Simulation summary

r2SCAN+rVV10 run on ZrSn (Fm-3m) finished: magnetic moment per atom = 0.00 μB/atom
r2SCAN+rVV10 run on Pb2BiAuTe2S3 (Pmmn) finished: magnetic moment per atom = 0.00 μB/atom